Formula  System  Method  Remark  ΔE_ads (negative means binding) [eV]
H2S adsorbed on zinc-blende ZnS(110), with one H2S for each top Zn, a third of them split into SH and H  coverage 0.82 per nm², intact  HSE06-D3//r²SCAN+rVV10  not checked against measurements  -0.35
NH3 adsorbed on α-cristobalite SiO2(101) with 4.9 F per nm²  coverage 0.61 per nm², intact  RPBE-D3//r²SCAN+rVV10  not checked against measurements  -0.28
H2O on fluorinated alpha-Al2O3(0001) with 15.3 bridge-bonded F per nm²  0.73 intact molecules per nm²  RPBE-D3//r²SCAN+rVV10  not checked against measurements  -0.11
PhSH adsorbed on Si(100)-(2×1), with one OH and one H on each dimer, and every OH on the same side of the row  0.85 intact molecules per nm²  rev-vdW-DF2//r²SCAN+rVV10  not checked against measurements  -0.62
tBuOH adsorbed on bare Ru(0001)  0.99 intact molecules per nm²  vdW-DF2  the same calculation in r2SCAN+rVV10 missed its lab check  -0.68
bare m-HfO2(-111) with adsorbed AlCl3  0.76 intact molecules per nm²  RPA+rSE@PBEsol//r²SCAN+rVV10  not checked against measurements; counts from the monomer, though the vapour can be largely dimers  -3.49
SiMe3(NHSiMe3) adsorbed on hydroxylated anatase TiO2(001), with 4.7 terminal OH per nm²  0.78 intact molecules per nm²  HSE06-D3//r²SCAN+rVV10  not checked against measurements; the real surface's reconstruction is left out  -1.15
SiMe4 adsorbed on β-Si3N4(0001) with 6.0 NH2 and 6.0 NH per nm²  coverage 0.67 per nm², intact  rev-vdW-DF2//r²SCAN+rVV10  not checked against measurements  -0.36